Compound  Space group  System  Method  Remark  Result
protonolysis reaction TaHBr4(g) + H2(g) → TaH2Br3(g) + HBr(g)  -  -  CCSD(T)//ωB97X-D3(BJ)  the same calculation in ωB97M-V missed its lab check on transition metals' reaction enthalpies  ΔH of reaction at 298 K 132.7 kJ/mol
zinc-blende GaP  F-43m  Hf on Ga's site, net spin 1 μB at charge 0 and 2 μB at charge -1  r2SCAN  such barriers missed their lab check, and real ones can be far lower  ΔE_b for electron capture, q = 0 (classical, from potential energy curves along the configuration coordinate) 0.01 eV; Marcus barrier for electron capture in charge state 0 0.01 eV
protonolysis reaction NiHCl(g) + H2(g) → NiH2(g) + HCl(g)  -  -  collision-limit rate theory on PW6B95-D3(BJ)//ωB97X-D3(BJ)  the same calculation in ωB97M-V missed its lab check on rates; no saddle was found, and the real rate may be far lower; a ground state's spin is unsure; one step's saddle wasn't found in DFT  log10 k_∞ at 100 °C (upper limit, k_∞ in cm³ molecule⁻¹ s⁻¹) -28.4; log10 k_∞ at 200 °C (upper limit, k_∞ in cm³ molecule⁻¹ s⁻¹) -24.2; log10 k_∞ at 300 °C (upper limit, k_∞ in cm³ molecule⁻¹ s⁻¹) -21.5; log10 k_∞ at 400 °C (upper limit, k_∞ in cm³ molecule⁻¹ s⁻¹) -19.6
A-type La2O3  -  (Y_La–V_O) defect complex, charge -2, on the O site with 6 La at 2.73 Å  r2SCAN  such values missed their lab check, which had only other elements  La 3d BE shift vs. defect-free bulk in the initial-state approximation (single atom 4.3 Å from the defect centre, higher-valued of 2 environments at this distance) -0.33 eV; initial-state La 3d core-level binding-energy shift relative to the perfect crystal (single atom 5.0 Å from the defect center, lower value of the 2 inequivalent sites at that distance) -0.39 eV; La 3d BE shift vs. defect-free bulk in the initial-state approximation (single atom 5.0 Å from the defect centre, higher-valued of 2 environments at this distance) -0.32 eV
F-terminated amorphous SiO2 (4.1 F nm⁻²)  -  Al atom (bonded to 3 Cl, and to O of the surface) of intact adsorbed AlCl3, coverage 0.69 per nm²  r2SCAN ΔSCF on r2SCAN+rVV10 geometries  not checked against measurements; one small patch, and a learned potential made the glass; the surface is metastable, as it has a lower form  shift in Al 2p3/2 core ionisation energy relative to aluminum attached to 3 Cl in AlCl3 gas -1.63 eV; initial-state part of BE(Al 2p3/2) − BE(2p3/2 of Al bonded to 3 Cl in AlCl3 gas) -0.94 eV; final-state effect on the Al 2p3/2 core-electron binding energy shift from Al bonded to 3 Cl in gaseous AlCl3 -0.69 eV
Si-I  -  (Se_Si–Cl_i) defect complex, charge 0, spin 1/2, about Cs symmetry, nucleus: Si with 3 Si at 2.33 to 2.36 Å and 1 Se at 2.46 Å, with the most spin, mean of 2 alike  r2SCAN on HSE06 geometries  probably depends on the cell's size; sensitive to the k-mesh; the isotropic part lacks core polarization  Fermi-contact hyperfine coupling a for silicon-29 -12.1 MHz; ²⁹Si anisotropic HFCC A_aniso (A∥ = A_iso + 2A_aniso) -6.64 MHz
monoclinic (P21/c) ZrO2 with Y on 6.25% of the cation sites and H on 3.12% of the anion sites  -  stress-free, one quasi-random Zr30Y2O62H2 cell  r2SCAN+rVV10  not checked against measurements  mean electronic dielectric constant 4.82
bare TiN(100) surface  -  C atom (in C2H6N; bonded to 3 H and N; one of 2 alike) of the adsorbed product of the step Sn(NMe2)4 → Sn(NMe2)3* + NMe2*, coverage 0.86 per nm²  r2SCAN on r2SCAN+rVV10 geometries  the product may have lower forms  ground-state q_Bader(C) 0.38 e
dimerized Si0.5Ge0.5(100) with OH at the Si end and H at the Ge end of each dimer, on alternating sides of the row  -  etch step (*Ge)2(*GeH)Si(OH) + H2O(g) → (*Ge)(*GeH)Si(OH)2 + *GeH (H2O breaking the Si-Ge back bond), at the Si that starts bonded to O at 1.66, Ge at 2.38, Ge at 2.39 and Ge at 2.46 Å, whose 2.39 Å bond breaks, 1.22 nm² cell  r2SCAN+rVV10  this method missed its lab check on barriers; one random arrangement of the alloy  E_act (adsorbed reactants → TS) 1.48 eV; E_TS (relative to separated reactants) 0.81 eV; back-reaction barrier 1.30 eV
a-InGaO (In:Ga = 2:1)  -  In atom (bonded to 5 O; 2.77 Å from the defect) at interstitial H (charge +1; as a hydroxyl; nearest metals Ga at 2.2 Å, Ga at 2.5 Å, In at 2.7 Å, In at 2.8 Å and Ga at 2.8 Å)  r2SCAN  not checked against measurements; a learned potential made the glass; without the cell's charged background, about 0.2 eV higher per unit of positive charge; with the core hole its sign may differ  initial-state indium 1s core-electron binding energy minus its mean value in the film without defects -0.14 eV; ΔE_B(In 1s, initial state) with respect to the same site in the defect-free cell 0.09 eV
bare Ge(100), with buckled dimers (p(2×2))  -  one impact of a neutral 25 eV Ar atom, incident along the normal, on a line that passes 1.00 Å from Ge 1.6 Å below the top and 1.57 Å from Ge 3.0 Å below the top, slab at 0 K  r2SCAN  not checked against measurements; not converged with the k-mesh; one trajectory, not a mean  E(relaxed slab) + E(departed species at rest) − E(initial slab) − E(free projectile) 4.53 eV
the reaction Si3H8* + F* → SiH3SiH2SiH2* + HF* on Si/Ti-terminated C54-TiSi2(131) (axes a < b < c)  -  -  optB88-vdW//rev-vdW-DF2  the same calculation in rev-vdW-DF2 missed its lab check; only an estimate, as no saddle converged; further bonds break past the saddle  activation energy relative to the separately adsorbed reactants 2.02 eV
amorphous Ni50Ta50 with one added Hf atom  -  relaxed from the largest voids, mean over sites  RPBE on r2SCAN geometries  not checked against measurements; a learned potential made the glass; other atoms move most in some hops  dissolution energy at the saddle point of the lowest-barrier hop, relative to bulk Hf 1.95 eV
bare β-Ga2O3(010)  -  ordered monolayer of the thiol C18H38S (R-SH → RS* + H*, R = octadecyl, H* on a surface anion), 1.46 molecules per nm², 1 per cell  BEEF-vdW on rev-vdW-DF2 geometries  not checked against measurements; the uncoated surface has a lower, rebuilt form; includes a rearrangement of the surface  monolayer formation energy per molecule from the uncoated substrate and the vapor (negative values favorable) -3.81 eV
(N2)_i in amorphous In–Ga–Zn–O (In:Ga:Zn = 5:1:6)  -  -  HSE06  a learned potential made the glass; not checked against measurements; a lower hop is often missed; one hop doesn't show how mobile it is  standard deviation σ over sites neighbouring voids of the smallest energy barrier for N2 to reach another site in one jump in the 0 charge state 0.36 eV
a Si dangling bond (backed by two N and one O) with added S near the interface of SiO2 on Si3N4  -  0.7 Å into the amorphous Si3N4 from interface 2  r2SCAN  one site in one model; one charge is only metastable; a lower structure may be missing; the passivant also bonds to other atoms; a nearby site is lower; a lower state of another sort isn't counted; the same calculation in HSE06 missed its lab check  trap energy E_T − E_V for the +1/0 transition, with respect to the a-Si3N4 valence band -0.77 eV